First-principles data

bare amorphous HfO₂ surface, top Hf atom (originally bonded to 5 O) carrying 3 CH3COO (the surface has 3 H on its O atoms), 1.19 nm² cell; r²SCAN+rVV10 (remark: a state may be metastable; one patch of a glass that a learned potential made); QTAIM charge of the Hf atom 2.78 e; total Bader charge on the ligands -2.23 e; outward relaxation of the Hf atom 0.57 angstrom; shortest Hf–surface bond length 2.01 angstrom; residual coordination number of the Hf atom to the surface 5
amorphous HfF₄, top Hf atom (originally bonded to 6 F) carrying 1 NH3, 1.39 nm² cell; r²SCAN+rVV10 (remark: one site of one small amorphous model); QTAIM charge of the Hf atom 2.87 e; total Bader charge on the ligands 0.14 e; outward relaxation of the Hf atom -0.05 angstrom; shortest Hf–surface bond length 2.09 angstrom; residual coordination number of the Hf atom to the surface 4